Computed values

| formula | space group | method | remark | result |
|---|---|---|---|---|
| NaLaRuH6 | F-43m, No. 216 | DFT (r2SCAN) | - | ΔE for H2 release 1.60 eV per molecule; mass of H2 liberated in step 1 per unit mass of starting material 1.50 % |
| NaGaH4 | Cmcm, No. 63 | DFT (r2SCAN) | - | ΔE for H2 release 0.19 eV per molecule; mass of H2 liberated in step 1 per unit mass of starting material 2.08 % |
| Sr2OsH6 | Fm-3m, No. 225 | DFT (r2SCAN) | - | ΔE for H2 release 2.06 eV per molecule; mass of H2 liberated in step 1 per unit mass of starting material 1.63 % |
| K2LiAlH6 | R-3m, No. 166 | DFT (r2SCAN) | - | ΔE for H2 release 1.05 eV per molecule; mass of H2 liberated in step 1 per unit mass of starting material 3.13 % |
| Ba2FeH6 | Fm-3m, No. 225 | DFT (r2SCAN) | - | ΔE for H2 release 1.07 eV per molecule; mass of H2 liberated in step 1 per unit mass of starting material 0.60 % |
| NaGdIrH6 | F-43m, No. 216 | DFT (r2SCAN) | - | ΔE for H2 release 0.27 eV per molecule; mass of H2 liberated in step 1 per unit mass of starting material 0.27 % |
| Sr2MgH6 | P-3m1, No. 164 | DFT (r2SCAN) | - | ΔE for H2 release 0.94 eV per molecule; mass of H2 liberated in step 1 per unit mass of starting material 0.98 % |
| YSc2H6 | I4/mmm | DFT (r2SCAN) | - | ΔE for H2 release 2.25 eV per molecule; mass of H2 liberated in step 1 per unit mass of starting material 2.18 % |
| KSrAlH6 | F-43m, No. 216 | DFT (r2SCAN) | the crystal is unstable | ΔE for H2 release 0.68 eV per molecule |